Within DFT (r2SCAN), Ir7Ni3 (C2/m, no. 12) is found to have a shear modulus of 158 GPa, a Young's modulus of 405 GPa, a Poisson ratio of 0.28, a density of 19 g/cm³, a hydrostatic bulk modulus of 312 GPa and a universal anisotropy index of 0.35.
Co2EuP2 (I4/mmm, no. 139) was studied in DFT (r2SCAN), where its net moment equals 1.63 μB/atom.
K4ZnW3O12 (P-1) was studied in DFT (r2SCAN), where its nearest neighbours (W–O) equals 1.76 Å, its nearest neighbours (Zn–O) equals 1.93 Å and its nearest neighbours (K–O) equals 2.62 Å.
SrTa2O3(PO4)2 (R-3m) was studied in DFT (r2SCAN), where its gap slope with pressure equals 11.8 meV/GPa, its computed gap slope with log volume equals -1.05 eV, its computed least direct gap slope with log volume equals -1.05 eV and its hydrostatic bulk modulus equals 88.9 GPa.